{"formula": "CaSrLi2F6", "sg": "Cm, no. 8", "xc": "DFT-HSE06", "net moment [μB per atom]": 0.00}
{"formula": "VCoO4", "sg": "C2/m, no. 12", "xc": "r2SCAN+U+rVV10", "net moment [μB per atom]": 0.00}
{"formula": "NaLaO4", "sg": "I4_1/a, no. 88", "xc": "DFT-r2SCAN", "net moment [μB per atom]": 0.00}
{"formula": "MgCr2O4", "sg": "Fd-3m", "xc": "DFT-PBE", "net moment [μB per atom]": 0.00}
{"formula": "ordered Cs0.5K0.5H", "sg": "P6_3/mmc, no. 194", "xc": "r2SCAN+rVV10", "net moment [μB per atom]": 0.00}
{"formula": "MgLi2As2", "sg": "P-42_1m, no. 113", "xc": "HSEsol", "net moment [μB per atom]": 0.00}
{"formula": "Zr2CoOs", "sg": "Fm-3m", "xc": "DFT-r2SCAN", "net moment [μB per atom]": 0.28}
{"formula": "Be3HCl5", "sg": "C2/m", "xc": "r2SCAN+rVV10", "net moment [μB per atom]": 0.00}
{"formula": "Cs2K2V3F10", "sg": "C2/m", "xc": "r2SCAN+U", "net moment [μB per atom]": 0.00}
{"formula": "CrZnF5", "sg": "C2/c, no. 15", "xc": "r2SCAN+U", "remark": "the magnetic order is undecided", "net moment [μB per atom]": 0.43}
{"formula": "WTlCl6", "sg": "P4_2/mmc, no. 131", "xc": "r2SCAN+U+rVV10", "remark": "the magnetic order is undecided", "net moment [μB per atom]": 0.12}
{"formula": "ReNa2Br6", "sg": "R-3, no. 148", "xc": "r2SCAN+rVV10", "net moment [μB per atom]": 0.00}
{"formula": "PdCo4Sc", "sg": "P6_3mc, no. 186", "xc": "DFT-r2SCAN", "net moment [μB per atom]": 1.14}
{"formula": "N3S20AsCl4", "sg": "P1, no. 1", "xc": "r2SCAN+D4", "net moment [μB per atom]": 0.00}
{"formula": "SnZr3H", "sg": "Pm-3m, no. 221", "xc": "DFT-r2SCAN", "net moment [μB per atom]": 0.00}
{"formula": "WC", "sg": "Pm-3m", "xc": "DFT-r2SCAN", "net moment [μB per atom]": 0.00}